Computed values

Q: What does RPBE at r²SCAN's lattice give for N on O's site next to a vacancy of O in InGaZnO4 (P2/m) (Ga and Zn ordered in rows, charge +1, Cs symmetry)?
A: The interatomic distance d_N–Ga from the defect N, averaged over 2 adjacent Ga atoms is 1.873 Å.